Relaxed structures from a DFT study of these cases:
- Mo(CO)6 adsorbed on a full inhibitor layer of benzenethiol (bound by PhSH → C6H5S* + ½ H2; 2.0 per nm²) on bare Mo(110)
- the reaction [C6H5S]* + Mo(CO)6 → [C6H5S]Mo(CO)5* + CO at a full inhibitor layer of benzenethiol (bound by PhSH → C6H5S* + ½ H2; 2.0 per nm²) on bare Mo(110)
- Mo(CO)6 adsorbed on a full inhibitor layer of benzenethiol (bound by PhSH → C6H5S* + ½ H2; 2.0 per nm²), less one molecule per cell, on bare Mo(110)

They can include metastable forms and reference structures, such as a clean host or a free molecule. Learned potentials proposed many of the starting structures, and made any amorphous part.

A slab (C24H15Mo89O6S3), relaxed in r2SCAN+rVV10 with the first 44 atoms held:
137
Lattice="12.9631 0 0 -6.1003 11.8623 0 0 0 27.5" pbc="T T F"
Mo 6.482 0 6
Mo 9.15 0.539 6
Mo 11.819 1.078 6
Mo 1.525 1.618 6
Mo 4.194 2.157 6
Mo 6.863 2.696 6
Mo 9.532 3.235 6
Mo -0.762 3.774 6
Mo 1.906 4.314 6
Mo 4.575 4.853 6
Mo 7.244 5.392 6
Mo -3.05 5.931 6
Mo -0.381 6.47 6
Mo 2.288 7.01 6
Mo 4.957 7.549 6
Mo 7.625 8.088 6
Mo -2.669 8.627 6
Mo 0 9.166 6
Mo 2.669 9.706 6
Mo 5.338 10.245 6
Mo -4.957 10.784 6
Mo -2.288 11.323 6
Mo 0 0 8.223
Mo 2.669 0.539 8.223
Mo 5.338 1.078 8.223
Mo 8.007 1.618 8.223
Mo 10.676 2.157 8.223
Mo 0.381 2.696 8.223
Mo 3.05 3.235 8.223
Mo 5.719 3.774 8.223
Mo 8.388 4.314 8.223
Mo -1.906 4.853 8.223
Mo 0.763 5.392 8.223
Mo 3.431 5.931 8.223
Mo 6.1 6.47 8.223
Mo 8.769 7.01 8.223
Mo -1.525 7.549 8.223
Mo 1.144 8.088 8.223
Mo 3.813 8.627 8.223
Mo 6.482 9.166 8.223
Mo -3.813 9.706 8.223
Mo -1.144 10.245 8.223
Mo 1.525 10.784 8.223
Mo 4.194 11.323 8.223
Mo 6.507 0.01 10.443
Mo 9.158 0.565 10.446
Mo 4.21 2.138 10.445
Mo 9.516 3.225 10.446
Mo -0.378 6.487 10.432
Mo 2.268 7.016 10.426
Mo -2.688 8.63 10.438
Mo 5.355 10.234 10.447
Mo -4.971 10.79 10.448
Mo 11.827 1.084 10.472
Mo 1.526 1.62 10.455
Mo 6.86 2.703 10.455
Mo -0.789 3.775 10.469
Mo 1.895 4.331 10.462
Mo 4.569 4.845 10.468
Mo 7.251 5.397 10.476
Mo -3.03 5.929 10.473
Mo 4.938 7.538 10.466
Mo 7.619 8.093 10.459
Mo -0.014 9.161 10.458
Mo 2.671 9.712 10.453
Mo -2.283 11.316 10.477
Mo 1.507 10.764 12.549
Mo 0.045 0.078 12.592
Mo 2.661 0.454 12.608
Mo 3.087 3.175 12.596
Mo 5.713 3.781 12.604
Mo 8.351 4.278 12.632
Mo -1.917 4.87 12.575
Mo 0.818 5.38 12.628
Mo 6.087 6.449 12.637
Mo 8.759 7.025 12.649
Mo 1.171 8.126 12.637
Mo 3.791 8.562 12.585
Mo 6.446 9.222 12.636
Mo -1.111 10.252 12.588
Mo 4.21 11.351 12.62
Mo 5.355 1.081 12.651
Mo 8.035 1.617 12.711
Mo 10.731 2.217 12.733
Mo 0.421 2.778 12.694
Mo -1.503 7.562 12.675
Mo -3.83 9.71 12.704
Mo 3.418 5.931 12.776
S 7.644 5.819 14.53
S 3.853 1.238 14.635
C -2.062 9.109 14.642
S 4.756 9.576 14.589
C 2.745 11.588 14.582
C 11.197 0.493 14.675
C 1.726 2.989 14.689
C 3.969 4.07 14.706
C 1.06 4.278 14.741
C 1.915 5.48 14.743
C -2.67 6.717 14.73
C 3.164 2.896 14.772
C 8.899 7.093 14.8
O 1.316 8.507 14.835
H 2.037 10.789 14.832
C 4.157 11.273 14.76
H 12.24 0.254 14.929
C 8.37 1.08 14.873
C 10.76 1.872 14.906
C 9.337 2.13 14.927
C 3.372 5.386 14.899
C -1.655 7.722 14.859
C 8.522 8.483 14.861
C -3.443 9.5 14.907
H -1.31 9.867 14.917
H 1.185 2.101 15.023
H 5.033 3.957 14.958
H -2.423 5.69 15.021
H 7.512 8.715 15.185
H 9.019 3.087 15.325
H 0.156 4.347 15.34
H 1.466 6.319 15.253
H 7.431 1.202 15.403
H -0.746 7.481 15.392
H -3.65 10.438 15.405
H 11.406 2.533 15.474
H 3.878 6.102 15.539
C 1.412 8.645 15.984
O -1.325 10.302 17.922
C 2.463 10.633 17.909
O 2.998 11.64 17.893
O 4.364 7.373 17.954
C 3.342 7.879 17.975
Mo 1.503 8.805 17.994
C -0.319 9.765 17.963
O 0.032 5.97 18.09
C 0.559 6.984 18.081
C 1.54 8.891 20.059
O 1.558 8.932 21.199

A slab (C24H15Mo89O6S3), relaxed in r2SCAN+rVV10 with the first 44 atoms held:
137
Lattice="12.9631 0 0 -6.1003 11.8623 0 0 0 27.5" pbc="T T F"
Mo 6.482 0 6
Mo 9.15 0.539 6
Mo 11.819 1.078 6
Mo 1.525 1.618 6
Mo 4.194 2.157 6
Mo 6.863 2.696 6
Mo 9.532 3.235 6
Mo -0.762 3.774 6
Mo 1.906 4.314 6
Mo 4.575 4.853 6
Mo 7.244 5.392 6
Mo -3.05 5.931 6
Mo -0.381 6.47 6
Mo 2.288 7.01 6
Mo 4.957 7.549 6
Mo 7.625 8.088 6
Mo -2.669 8.627 6
Mo 0 9.166 6
Mo 2.669 9.706 6
Mo 5.338 10.245 6
Mo -4.957 10.784 6
Mo -2.288 11.323 6
Mo 0 0 8.223
Mo 2.669 0.539 8.223
Mo 5.338 1.078 8.223
Mo 8.007 1.618 8.223
Mo 10.676 2.157 8.223
Mo 0.381 2.696 8.223
Mo 3.05 3.235 8.223
Mo 5.719 3.774 8.223
Mo 8.388 4.314 8.223
Mo -1.906 4.853 8.223
Mo 0.763 5.392 8.223
Mo 3.431 5.931 8.223
Mo 6.1 6.47 8.223
Mo 8.769 7.01 8.223
Mo -1.525 7.549 8.223
Mo 1.144 8.088 8.223
Mo 3.813 8.627 8.223
Mo 6.482 9.166 8.223
Mo -3.813 9.706 8.223
Mo -1.144 10.245 8.223
Mo 1.525 10.784 8.223
Mo 4.194 11.323 8.223
Mo 4.216 2.139 10.448
Mo 9.518 3.225 10.449
Mo 1.906 4.33 10.442
Mo -0.383 6.471 10.426
Mo 2.262 7.013 10.444
Mo -2.679 8.637 10.44
Mo -4.968 10.789 10.447
Mo 6.504 0.01 10.458
Mo 9.147 0.563 10.457
Mo 11.813 1.064 10.458
Mo 1.529 1.625 10.454
Mo 6.861 2.708 10.459
Mo -0.774 3.777 10.482
Mo 4.574 4.847 10.457
Mo 7.258 5.401 10.472
Mo -3.027 5.926 10.471
Mo 4.947 7.548 10.462
Mo 7.629 8.098 10.456
Mo -0.008 9.159 10.464
Mo 2.672 9.72 10.458
Mo 5.351 10.228 10.451
Mo -2.279 11.322 10.479
Mo 0.04 0.08 12.599
Mo 2.628 0.491 12.609
Mo 0.393 2.677 12.592
Mo 3.071 3.249 12.621
Mo 5.732 3.803 12.593
Mo 8.363 4.292 12.638
Mo -1.889 4.862 12.589
Mo 6.108 6.468 12.628
Mo 8.781 7.029 12.646
Mo 1.182 8.099 12.584
Mo 3.773 8.589 12.602
Mo 6.451 9.233 12.635
Mo -1.101 10.267 12.612
Mo 1.486 10.725 12.603
Mo 4.205 11.354 12.627
Mo 5.328 1.109 12.668
Mo 8.022 1.613 12.703
Mo 10.711 2.214 12.744
Mo 0.815 5.375 12.678
Mo 3.472 5.97 12.735
Mo -1.499 7.558 12.663
Mo -3.82 9.722 12.706
S 7.677 5.837 14.531
S 3.688 1.473 14.581
C 1.627 3.425 14.609
C -2.076 9.163 14.619
S 4.778 9.584 14.58
C 2.732 11.544 14.59
C 11.163 0.507 14.711
C 3.955 4.264 14.686
C -2.631 6.761 14.746
C 3.048 3.158 14.774
C 8.929 7.12 14.801
H 2.051 10.704 14.825
C 4.148 11.269 14.772
C 8.326 1.025 14.867
C 10.692 1.874 14.921
C 9.263 2.104 14.924
H 0.957 2.587 14.865
H 5.006 4.065 14.928
C 1.113 4.777 14.858
C 3.484 5.629 14.901
C 2.053 5.856 14.897
C -1.634 7.788 14.851
C 8.528 8.501 14.873
C -3.456 9.532 14.912
H -1.328 9.931 14.877
H 12.21 0.298 14.964
H -2.373 5.741 15.048
H 7.513 8.716 15.192
H 8.917 3.051 15.321
H 1.72 6.811 15.293
H 7.37 1.129 15.367
H 0.179 4.882 15.4
H 4.121 6.33 15.427
H -0.707 7.597 15.379
H -3.679 10.479 15.39
H 11.322 2.562 15.473
O 6.457 3.338 16.731
O 0.084 10.641 16.718
C 6.046 2.537 17.436
C -0.226 11.485 17.425
O 2.363 1.296 17.716
C 3.454 1.23 18.044
Mo 5.389 1.109 18.753
C 7.289 0.994 19.514
O 8.345 0.932 19.944
C 4.946 2.583 20.114
C -1.312 11.538 20.098
O -1.635 10.739 20.846
O 4.706 3.4 20.873

A slab (C24H15Mo89O6S3), relaxed in r2SCAN+rVV10 with the first 44 atoms held:
137
Lattice="12.9631 0 0 -6.1003 11.8623 0 0 0 27.5" pbc="T T F"
Mo 6.482 0 6
Mo 9.15 0.539 6
Mo 11.819 1.078 6
Mo 1.525 1.618 6
Mo 4.194 2.157 6
Mo 6.863 2.696 6
Mo 9.532 3.235 6
Mo -0.762 3.774 6
Mo 1.906 4.314 6
Mo 4.575 4.853 6
Mo 7.244 5.392 6
Mo -3.05 5.931 6
Mo -0.381 6.47 6
Mo 2.288 7.01 6
Mo 4.957 7.549 6
Mo 7.625 8.088 6
Mo -2.669 8.627 6
Mo 0 9.166 6
Mo 2.669 9.706 6
Mo 5.338 10.245 6
Mo -4.957 10.784 6
Mo -2.288 11.323 6
Mo 0 0 8.223
Mo 2.669 0.539 8.223
Mo 5.338 1.078 8.223
Mo 8.007 1.618 8.223
Mo 10.676 2.157 8.223
Mo 0.381 2.696 8.223
Mo 3.05 3.235 8.223
Mo 5.719 3.774 8.223
Mo 8.388 4.314 8.223
Mo -1.906 4.853 8.223
Mo 0.763 5.392 8.223
Mo 3.431 5.931 8.223
Mo 6.1 6.47 8.223
Mo 8.769 7.01 8.223
Mo -1.525 7.549 8.223
Mo 1.144 8.088 8.223
Mo 3.813 8.627 8.223
Mo 6.482 9.166 8.223
Mo -3.813 9.706 8.223
Mo -1.144 10.245 8.223
Mo 1.525 10.784 8.223
Mo 4.194 11.323 8.223
Mo 9.164 0.549 10.399
Mo 4.214 2.136 10.436
Mo 6.874 2.699 10.445
Mo 9.539 3.248 10.449
Mo 4.551 4.851 10.428
Mo -2.667 8.65 10.442
Mo 2.678 9.725 10.441
Mo -4.973 10.772 10.41
Mo 0.39 11.842 10.442
Mo 11.795 1.085 10.465
Mo 1.508 1.62 10.472
Mo -0.752 3.794 10.476
Mo 1.911 4.329 10.462
Mo 7.236 5.389 10.459
Mo -3.039 5.944 10.466
Mo -0.383 6.457 10.465
Mo 2.264 7.013 10.452
Mo 4.937 7.541 10.459
Mo 7.631 8.089 10.469
Mo -0.006 9.127 10.477
Mo 5.354 10.227 10.504
Mo -2.3 11.302 10.466
Mo 7.964 1.629 12.541
Mo 2.644 0.469 12.576
Mo 10.746 2.102 12.621
Mo 0.378 2.677 12.593
Mo 3.085 3.215 12.622
Mo 5.725 3.763 12.569
Mo 6.132 6.422 12.581
Mo 8.708 7.002 12.632
Mo 1.177 8.121 12.624
Mo 3.766 8.565 12.611
Mo -3.795 9.666 12.641
Mo 1.577 10.834 12.568
Mo 5.307 1.094 12.66
Mo 8.463 4.343 12.683
Mo -1.945 4.782 12.685
Mo 0.876 5.381 12.728
Mo 3.461 5.936 12.741
Mo -1.619 7.531 12.707
Mo 6.444 9.227 12.683
Mo 4.087 11.385 12.689
Mo -5.992 11.849 12.719
Mo -0.999 10.3 12.838
C -2.234 9.268 14.175
C -1.373 6.259 14.319
C -0.046 11.263 14.322
S 7.189 3.078 14.421
H 6.447 5.92 14.514
C 7.594 5.875 14.527
S 3.689 1.407 14.599
C 1.698 3.357 14.643
C 10.594 0.831 14.682
C 11.996 1.282 14.705
C 4.017 4.171 14.731
S 5.056 8.608 14.696
O -3.374 9.599 14.7
C 3.104 3.085 14.777
O -1.659 5.111 14.758
C 5.297 10.361 14.816
C 0.088 0.327 14.942
H 1.052 2.54 14.936
C 1.209 4.698 14.889
C 3.569 5.534 14.917
C 2.155 5.762 14.941
C 6.668 10.792 14.86
C 4.218 11.278 14.885
H 5.046 3.951 14.986
C 8.098 4.561 14.958
H 7.796 7.981 15.03
H 9.853 1.502 15.109
H -0.818 2.284 15.102
C 8.202 6.996 15.212
Mo -0.603 8.136 15.163
H 7.422 10.11 15.233
H 1.825 6.702 15.348
H 3.278 10.968 15.323
O 0.407 11.704 15.323
H 1.013 0.633 15.412
H 0.277 4.793 15.421
H 4.204 6.224 15.459
C 1.163 8.865 15.722
C 8.949 4.441 16.065
O 2.158 9.238 16.178
C 9.073 6.827 16.271
H 9.23 3.446 16.394
C -1.315 9.331 16.577
C 9.415 5.552 16.734
C -0.428 6.872 16.668
H -3.527 7.709 16.784
O -1.765 9.986 17.406
H 10.061 5.435 17.594
O -0.376 6.147 17.563

A slab (C24H15Mo89O6S3), relaxed in r2SCAN+rVV10 with the first 44 atoms held:
137
Lattice="12.9631 0 0 -6.1003 11.8623 0 0 0 27.5" pbc="T T F"
Mo 6.482 0 6
Mo 9.15 0.539 6
Mo 11.819 1.078 6
Mo 1.525 1.618 6
Mo 4.194 2.157 6
Mo 6.863 2.696 6
Mo 9.532 3.235 6
Mo -0.762 3.774 6
Mo 1.906 4.314 6
Mo 4.575 4.853 6
Mo 7.244 5.392 6
Mo -3.05 5.931 6
Mo -0.381 6.47 6
Mo 2.288 7.01 6
Mo 4.957 7.549 6
Mo 7.625 8.088 6
Mo -2.669 8.627 6
Mo 0 9.166 6
Mo 2.669 9.706 6
Mo 5.338 10.245 6
Mo -4.957 10.784 6
Mo -2.288 11.323 6
Mo 0 0 8.223
Mo 2.669 0.539 8.223
Mo 5.338 1.078 8.223
Mo 8.007 1.618 8.223
Mo 10.676 2.157 8.223
Mo 0.381 2.696 8.223
Mo 3.05 3.235 8.223
Mo 5.719 3.774 8.223
Mo 8.388 4.314 8.223
Mo -1.906 4.853 8.223
Mo 0.763 5.392 8.223
Mo 3.431 5.931 8.223
Mo 6.1 6.47 8.223
Mo 8.769 7.01 8.223
Mo -1.525 7.549 8.223
Mo 1.144 8.088 8.223
Mo 3.813 8.627 8.223
Mo 6.482 9.166 8.223
Mo -3.813 9.706 8.223
Mo -1.144 10.245 8.223
Mo 1.525 10.784 8.223
Mo 4.194 11.323 8.223
Mo 11.797 1.103 10.438
Mo 4.203 2.15 10.431
Mo 9.52 3.234 10.44
Mo 4.568 4.834 10.44
Mo -0.359 6.48 10.442
Mo 2.294 6.974 10.438
Mo 7.64 8.09 10.441
Mo -2.689 8.653 10.437
Mo 2.708 9.689 10.407
Mo 5.354 10.232 10.441
Mo -4.98 10.797 10.402
Mo -2.306 11.348 10.428
Mo 0.405 11.847 10.449
Mo 9.137 0.54 10.451
Mo 1.487 1.63 10.469
Mo 6.869 2.665 10.521
Mo -0.747 3.813 10.516
Mo 1.905 4.306 10.488
Mo 7.244 5.382 10.458
Mo -2.996 5.964 10.504
Mo 4.952 7.522 10.455
Mo -0.001 9.148 10.468
Mo 2.622 0.52 12.538
Mo 10.699 2.143 12.627
Mo 3.091 3.224 12.634
Mo 5.735 3.765 12.622
Mo 8.503 4.347 12.648
Mo -1.886 4.867 12.618
Mo 6.159 6.413 12.591
Mo 8.673 7.015 12.622
Mo 1.239 8.035 12.568
Mo 3.858 8.571 12.618
Mo 6.49 9.167 12.572
Mo -3.852 9.743 12.637
Mo -1.139 10.366 12.576
Mo 1.586 10.653 12.611
Mo 4.142 11.351 12.628
Mo 7.952 1.61 12.716
Mo 0.308 2.602 12.696
Mo 3.517 5.943 12.72
Mo 6.844 11.807 12.673
Mo 5.258 1.058 12.758
Mo -1.684 7.771 12.803
Mo 0.927 5.309 12.851
C -0.029 7.177 13.924
C 0.219 11.293 13.992
O -0.941 6.16 14.089
C -2.357 9.19 14.162
O 6.664 0.67 14.387
S 7.267 3.273 14.531
S 3.526 1.42 14.634
C 7.664 6.02 14.572
H 6.538 6.066 14.631
C 1.667 3.567 14.696
C 4.051 4.138 14.738
S 5.217 8.974 14.668
O -3.387 9.728 14.713
C 5.343 10.758 14.749
C 10.388 1.127 14.761
C 11.7 1.753 14.817
C 3.046 3.139 14.791
C 4.158 11.542 14.843
C -0.095 0.889 14.916
C 8.23 4.712 14.892
C 3.739 5.539 14.949
C 6.642 11.34 14.906
H 0.914 2.855 14.995
H 5.054 3.818 14.989
C 1.34 4.933 15.027
Mo -0.163 9.222 14.968
C 2.378 5.898 15.083
H 7.871 8.109 15.133
H 9.56 1.677 15.195
C 8.35 7.141 15.159
H -1.213 2.713 15.323
H -5.496 10.732 15.254
H 3.278 11.12 15.302
H 0.81 1.244 15.385
H 4.48 6.189 15.398
H 2.142 6.892 15.432
H 0.409 5.13 15.544
C 9.372 4.587 15.706
H 9.723 3.592 15.949
C 1.597 9.324 15.883
C -3.495 6.967 15.964
C 9.98 5.7 16.25
C -0.885 10.565 16.264
H -3.058 7.846 16.418
C -0.471 7.919 16.45
O 2.545 9.323 16.543
H -2.126 5.588 16.898
O -1.307 11.292 17.043
O -0.499 7.237 17.378

A slab (C24H15Mo89O6S3), relaxed in r2SCAN+rVV10 with the first 44 atoms held:
137
Lattice="12.9631 0 0 -6.1003 11.8623 0 0 0 27.5" pbc="T T F"
Mo 6.482 0 6
Mo 9.15 0.539 6
Mo 11.819 1.078 6
Mo 1.525 1.618 6
Mo 4.194 2.157 6
Mo 6.863 2.696 6
Mo 9.532 3.235 6
Mo -0.762 3.774 6
Mo 1.906 4.314 6
Mo 4.575 4.853 6
Mo 7.244 5.392 6
Mo -3.05 5.931 6
Mo -0.381 6.47 6
Mo 2.288 7.01 6
Mo 4.957 7.549 6
Mo 7.625 8.088 6
Mo -2.669 8.627 6
Mo 0 9.166 6
Mo 2.669 9.706 6
Mo 5.338 10.245 6
Mo -4.957 10.784 6
Mo -2.288 11.323 6
Mo 0 0 8.223
Mo 2.669 0.539 8.223
Mo 5.338 1.078 8.223
Mo 8.007 1.618 8.223
Mo 10.676 2.157 8.223
Mo 0.381 2.696 8.223
Mo 3.05 3.235 8.223
Mo 5.719 3.774 8.223
Mo 8.388 4.314 8.223
Mo -1.906 4.853 8.223
Mo 0.763 5.392 8.223
Mo 3.431 5.931 8.223
Mo 6.1 6.47 8.223
Mo 8.769 7.01 8.223
Mo -1.525 7.549 8.223
Mo 1.144 8.088 8.223
Mo 3.813 8.627 8.223
Mo 6.482 9.166 8.223
Mo -3.813 9.706 8.223
Mo -1.144 10.245 8.223
Mo 1.525 10.784 8.223
Mo 4.194 11.323 8.223
Mo 1.531 1.621 10.444
Mo 1.877 4.336 10.43
Mo 4.515 4.894 10.393
Mo -0.391 6.471 10.422
Mo 2.241 7.027 10.428
Mo 7.651 8.085 10.422
Mo -2.67 8.637 10.436
Mo 5.374 10.225 10.432
Mo -4.939 10.787 10.431
Mo 6.524 0.03 10.512
Mo 9.177 0.536 10.481
Mo 11.816 1.055 10.461
Mo 4.215 2.158 10.469
Mo 6.862 2.69 10.505
Mo 9.498 3.2 10.48
Mo -0.789 3.762 10.48
Mo 7.237 5.4 10.472
Mo -3.027 5.911 10.467
Mo 4.948 7.558 10.452
Mo -0.012 9.174 10.463
Mo 2.678 9.714 10.453
Mo -2.261 11.337 10.479
Mo 5.466 4.037 12.53
Mo 0.059 0.051 12.586
Mo 2.652 0.502 12.605
Mo 0.385 2.684 12.578
Mo 2.982 3.258 12.63
Mo -1.922 4.844 12.597
Mo 6.152 6.534 12.637
Mo 8.788 7.035 12.62
Mo 1.171 8.082 12.579
Mo 3.808 8.557 12.59
Mo 6.531 9.191 12.59
Mo -1.069 10.277 12.63
Mo 1.519 10.65 12.623
Mo 4.296 11.248 12.633
Mo 8.315 4.306 12.652
Mo 0.783 5.39 12.661
Mo 3.39 6.018 12.741
Mo -1.494 7.548 12.65
Mo -3.789 9.724 12.684
Mo 5.337 1.128 12.766
Mo 10.772 2.182 12.782
Mo 8.297 1.357 12.966
C 6.879 2.886 13.349
O 6.645 1.942 14.246
C 11.514 0.257 14.605
S 3.563 1.493 14.634
C 1.533 3.457 14.617
S 7.733 5.858 14.646
C -1.954 9.119 14.618
S 5.031 9.325 14.558
C 3.863 4.285 14.709
C -2.55 6.728 14.716
H 12.585 0.031 14.797
C 2.947 3.184 14.785
C 1.011 4.81 14.841
C 9.018 7.124 14.759
C -1.542 7.738 14.847
C 4.508 11.017 14.791
C 3.109 11.27 14.833
C 11.081 1.633 14.901
H 0.868 2.621 14.879
C 3.391 5.654 14.895
C 1.961 5.89 14.855
C -4.324 8.505 14.872
C -3.332 9.517 14.893
H -1.193 9.874 14.891
C 9.649 1.836 15.019
H 4.907 4.086 14.973
H -2.316 5.704 15.024
H 2.438 10.431 15.037
C 8.742 0.73 15.093
H 7.638 8.728 15.219
H 1.634 6.846 15.254
H 9.311 2.777 15.431
H 0.095 4.915 15.412
H 4.014 6.358 15.429
H -0.612 7.517 15.355
H -3.531 10.456 15.394
H 11.727 2.271 15.495
H 7.816 0.848 15.634
O 6.234 2.473 17.134
C 6.737 3.502 17.097
C 9.506 4.567 17.249
O 10.59 4.185 17.279
Mo 7.622 5.341 17.307
C 5.804 6.261 17.525
O 4.822 6.807 17.745
C 8.485 7.138 17.759
O -3.99 8.12 18.086
C 7.588 4.966 19.229
O 7.566 4.742 20.358

A slab (C23H15Mo89O5S3), relaxed in r2SCAN+rVV10 with the first 44 atoms held:
135
Lattice="12.9631 0 0 -6.1003 11.8623 0 0 0 27.5" pbc="T T F"
Mo 6.482 0 6
Mo 9.15 0.539 6
Mo 11.819 1.078 6
Mo 1.525 1.618 6
Mo 4.194 2.157 6
Mo 6.863 2.696 6
Mo 9.532 3.235 6
Mo -0.762 3.774 6
Mo 1.906 4.314 6
Mo 4.575 4.853 6
Mo 7.244 5.392 6
Mo -3.05 5.931 6
Mo -0.381 6.47 6
Mo 2.288 7.01 6
Mo 4.957 7.549 6
Mo 7.625 8.088 6
Mo -2.669 8.627 6
Mo 0 9.166 6
Mo 2.669 9.706 6
Mo 5.338 10.245 6
Mo -4.957 10.784 6
Mo -2.288 11.323 6
Mo 0 0 8.223
Mo 2.669 0.539 8.223
Mo 5.338 1.078 8.223
Mo 8.007 1.618 8.223
Mo 10.676 2.157 8.223
Mo 0.381 2.696 8.223
Mo 3.05 3.235 8.223
Mo 5.719 3.774 8.223
Mo 8.388 4.314 8.223
Mo -1.906 4.853 8.223
Mo 0.763 5.392 8.223
Mo 3.431 5.931 8.223
Mo 6.1 6.47 8.223
Mo 8.769 7.01 8.223
Mo -1.525 7.549 8.223
Mo 1.144 8.088 8.223
Mo 3.813 8.627 8.223
Mo 6.482 9.166 8.223
Mo -3.813 9.706 8.223
Mo -1.144 10.245 8.223
Mo 1.525 10.784 8.223
Mo 4.194 11.323 8.223
Mo 4.218 2.141 10.449
Mo 9.521 3.227 10.449
Mo 1.907 4.33 10.439
Mo -0.381 6.471 10.425
Mo 2.263 7.013 10.443
Mo -2.68 8.636 10.441
Mo 5.352 10.227 10.45
Mo -4.97 10.788 10.446
Mo 6.504 0.012 10.458
Mo 9.147 0.564 10.456
Mo 11.812 1.064 10.457
Mo 1.53 1.625 10.455
Mo 6.862 2.712 10.462
Mo -0.774 3.776 10.481
Mo 4.575 4.848 10.459
Mo 7.256 5.398 10.47
Mo -3.027 5.925 10.47
Mo 4.947 7.55 10.462
Mo 7.627 8.095 10.454
Mo -0.008 9.162 10.464
Mo 2.673 9.72 10.458
Mo -2.278 11.323 10.479
Mo 0.036 0.079 12.599
Mo 2.62 0.494 12.606
Mo 0.385 2.677 12.588
Mo 3.07 3.253 12.623
Mo 5.738 3.81 12.599
Mo -1.896 4.863 12.592
Mo 6.134 6.457 12.643
Mo 8.783 7.035 12.634
Mo 1.184 8.096 12.584
Mo 3.777 8.588 12.601
Mo 6.454 9.227 12.636
Mo -1.094 10.27 12.614
Mo 1.489 10.725 12.603
Mo 4.204 11.352 12.624
Mo 5.326 1.111 12.671
Mo 8.022 1.619 12.699
Mo 10.709 2.211 12.747
Mo 8.355 4.312 12.653
Mo 0.815 5.376 12.673
Mo 3.474 5.972 12.728
Mo -1.493 7.563 12.66
Mo -3.816 9.729 12.697
S 3.662 1.492 14.575
C 1.607 3.448 14.596
S 7.688 5.843 14.623
C -2.045 9.17 14.626
S 4.788 9.573 14.579
C 2.739 11.524 14.585
C 11.163 0.499 14.714
C 3.936 4.278 14.698
C -2.608 6.772 14.741
H 0.935 2.609 14.849
C 3.026 3.176 14.77
C 8.957 7.144 14.768
C 8.553 8.523 14.848
H 2.063 10.679 14.819
C 4.155 11.257 14.768
C 8.322 1.001 14.858
C 10.685 1.863 14.918
C 9.253 2.083 14.911
H 4.985 4.078 14.949
C 1.093 4.797 14.855
C 3.463 5.642 14.892
C 2.034 5.873 14.89
C -1.61 7.794 14.854
C -3.426 9.548 14.901
H -1.296 9.937 14.896
H 12.211 0.295 14.969
H -2.358 5.754 15.049
H 7.543 8.735 15.188
H 8.901 3.028 15.309
H 1.707 6.829 15.287
H 7.375 1.097 15.376
H 0.162 4.898 15.403
H 4.096 6.356 15.399
H -0.683 7.592 15.376
H -3.643 10.484 15.398
H 11.303 2.555 15.478
O 6.137 2.525 16.945
C 6.642 3.554 17.006
O 10.486 4.193 17.334
C 9.406 4.581 17.273
Mo 7.528 5.371 17.293
C 5.722 6.31 17.524
C 8.407 7.166 17.747
O 4.752 6.868 17.768
O -4.057 8.146 18.062
C 7.467 4.976 19.212
O 7.424 4.735 20.336
